DFT results

[r²SCAN] Mn substituting for Al at the RuAl(110)/N-terminated TiN(111) coincidence interface, substituting on the most open Al site, one solute atom per 1.64 nm², matched at 13:21 surface cells, rotated by 11.3°, TiN strained by 1.7% and -1.2% (remark: not checked against measurements; an idealized interface, with no sites tried inside the TiN): segregation energy from a substitutional site in bulk RuAl (negative if bound) = 0.00 eV